First-principles data

crystal & symmetry & functional & result \\
\hline
C$_6$H$_{10}$O$_5$ & C2 & r2SCAN+rVV10 & average Bader volume of C 6.6 Å³; average Bader volume of H 4.7 Å³; average Bader volume of O 15.2 Å³ \\
GaW$_2$Si$_3$ & P4mm & r²SCAN & average Bader volume of W 15.7 Å³; average Bader volume of Ga 12.5 Å³; average Bader volume of Si 13.1 Å³ \\
C$_{12}$H$_{13}$BF$_2$O$_4$ & P-1 & r2SCAN+rVV10 & average Bader volume of C 9.4 Å³; average Bader volume of H 6.5 Å³; average Bader volume of B 1.1 Å³; average Bader volume of O 14.5 Å³; average Bader volume of F 15.8 Å³ \\
Sn$_2$NpLi$_3$S$_6$ & C2/m & r²SCAN & average Bader volume of Li 4.0 Å³; average Bader volume of Np 18.9 Å³; average Bader volume of Sn 19.6 Å³; average Bader volume of S 29.9 Å³ \\
Sc$_2$Cs$_3$Br$_9$ & P6$_3$/mmc & r2SCAN+rVV10 & average Bader volume of Cs 38.1 Å³; average Bader volume of Sc 10.3 Å³; average Bader volume of Br 38.0 Å³ \\
CH$_3$Cl$_3$Sn & Pnma & r2SCAN+rVV10 & average Bader volume of Sn 16.5 Å³; average Bader volume of C 13.5 Å³; average Bader volume of H 6.4 Å³; average Bader volume of Cl 33.0 Å³ \\
ULi$_2$O$_4$ & Pnma & r²SCAN & average Bader volume of Li 3.1 Å³; average Bader volume of U 14.3 Å³; average Bader volume of O 15.2 Å³ \\
BiBaF$_7$ & P2$_1$/c & r²SCAN & average Bader volume of Ba 23.4 Å³; average Bader volume of Bi 11.2 Å³; average Bader volume of F 14.8 Å³ \\
In2Al4O9 & P-3c1 & r²SCAN & average Bader volume of In 11.1 Å³; average Bader volume of Al 3.3 Å³; average Bader volume of O 12.4 Å³ \\
C$_4$H$_{10}$Cl$_3$N$_2$O$_2$U & P-1 & r2SCAN+rVV10 & average Bader volume of N 20.5 Å³; average Bader volume of H 4.5 Å³; average Bader volume of U 19.7 Å³; average Bader volume of C 10.3 Å³; average Bader volume of O 17.3 Å³; average Bader volume of Cl 30.8 Å³ \\
La2NiPd & Amm2 & r²SCAN & average Bader volume of La 23.8 Å³; average Bader volume of Ni 23.0 Å³; average Bader volume of Pd 26.4 Å³ \\
CrV$_2$Si & P4$_2$/mmc & r²SCAN & average Bader volume of V 10.6 Å³; average Bader volume of Cr 11.7 Å³; average Bader volume of Si 16.4 Å³ \\
C$_6$H$_4$CrErNO$_6$ & P2$_1$2$_1$2$_1$ & r2SCAN+rVV10 & average Bader volume of N 13.0 Å³; average Bader volume of H 6.0 Å³; average Bader volume of Er 12.3 Å³; average Bader volume of Cr 7.1 Å³; average Bader volume of C 9.7 Å³; average Bader volume of O 15.4 Å³ \\
PuAu$_2$KBr$_8$ & P-1 & r2SCAN+rVV10 & average Bader volume of K 21.3 Å³; average Bader volume of Au 28.2 Å³; average Bader volume of Pu 19.0 Å³; average Bader volume of Br 36.2 Å³ \\
HS2IO8 & P21/c & r2SCAN+rVV10 & average Bader volume of H 1.3 Å³; average Bader volume of S 3.7 Å³; average Bader volume of I 23.8 Å³; average Bader volume of O 15.7 Å³ \\
NH4NaPO3F·H2O & Pc & r2SCAN+rVV10 & average Bader volume of Na 8.3 Å³; average Bader volume of P 2.9 Å³; average Bader volume of O 17.9 Å³; average Bader volume of N 16.6 Å³; average Bader volume of H 2.3 Å³; average Bader volume of F 15.3 Å³ \\
C$_{20}$H$_{20}$N$_2$NiO$_{10}$ & P-1 & r2SCAN+rVV10 & average Bader volume of N 12.7 Å³; average Bader volume of H 4.2 Å³; average Bader volume of Ni 8.9 Å³; average Bader volume of C 9.3 Å³; average Bader volume of O 16.6 Å³ \\
CrTiP & Pnma & r²SCAN & average Bader volume of Ti 10.2 Å³; average Bader volume of Cr 11.4 Å³; average Bader volume of P 18.5 Å³ \\
Au$_4$Ba$_7$P & Cm & r²SCAN & average Bader volume of Ba 34.6 Å³; average Bader volume of Au 49.1 Å³; average Bader volume of P 44.1 Å³ \\
ordered CuSiAs0.5P1.5 & C2 & r²SCAN & average Bader volume of Cu 14.1 Å³; average Bader volume of Si 10.4 Å³; average Bader volume of As 24.8 Å³; average Bader volume of P 24.1 Å³ \\
CsH$_3$As$_4$O$_{12}$ & P1 & r²SCAN & average Bader volume of Cs 35.9 Å³; average Bader volume of H 1.7 Å³; average Bader volume of As 6.8 Å³; average Bader volume of O 15.8 Å³ \\
C26H40FeN2O2 & P-1 & r2SCAN+rVV10 & average Bader volume of N 11.1 Å³; average Bader volume of H 6.3 Å³; average Bader volume of Fe 10.3 Å³; average Bader volume of C 8.7 Å³; average Bader volume of O 18.6 Å³ \\
CoAgSe$_2$ & C2/m & r²SCAN & average Bader volume of Ag 25.2 Å³; average Bader volume of Co 10.2 Å³; average Bader volume of Se 22.4 Å³ \\
C$_{36}$H$_{26}$Cl$_2$N$_2$O$_8$ & P-1 & r2SCAN+rVV10 & average Bader volume of C 9.7 Å³; average Bader volume of H 5.3 Å³; average Bader volume of O 17.6 Å³; average Bader volume of N 13.2 Å³; average Bader volume of Cl 29.6 Å³ \\
U$_2$SrCs$_2$O$_7$ & I4/mmm & r2SCAN+U & average Bader volume of Cs 34.4 Å³; average Bader volume of Sr 17.9 Å³; average Bader volume of U 15.3 Å³; average Bader volume of O 15.6 Å³ \\
Pt3GeSi2 & P21/m & r²SCAN & average Bader volume of Pt 19.7 Å³; average Bader volume of Ge 13.7 Å³; average Bader volume of Si 9.9 Å³ \\
OsMnSb$_2$O$_6$ & P2$_1$/c & r2SCAN+U & average Bader volume of Mn 10.3 Å³; average Bader volume of Os 12.0 Å³; average Bader volume of Sb 15.4 Å³; average Bader volume of O 11.9 Å³ \\
LiNiS$_2$O$_8$ & P1 & r2SCAN+U & average Bader volume of Li 3.1 Å³; average Bader volume of Ni 8.3 Å³; average Bader volume of S 3.5 Å³; average Bader volume of O 15.1 Å³ \\
Ag$_6$LaSr$_5$ & Immm & r²SCAN & average Bader volume of Sr 21.3 Å³; average Bader volume of La 25.6 Å³; average Bader volume of Ag 36.3 Å³ \\
AlFe$_3$Ta$_2$ & P6$_3$/mmc & r²SCAN & average Bader volume of Ta 15.7 Å³; average Bader volume of Fe 14.5 Å³; average Bader volume of Al 7.1 Å³ \\
Ra$_3$Na$_4$Sb$_4$ & Immm & r2SCAN+rVV10 & average Bader volume of Na 10.4 Å³; average Bader volume of Ra 35.9 Å³; average Bader volume of Sb 56.6 Å³ \\
Al$_2$AuAgTe$_4$ & I-4 & r2SCAN+rVV10 & average Bader volume of Ag 24.6 Å³; average Bader volume of Au 29.1 Å³; average Bader volume of Al 8.6 Å³; average Bader volume of Te 42.0 Å³ \\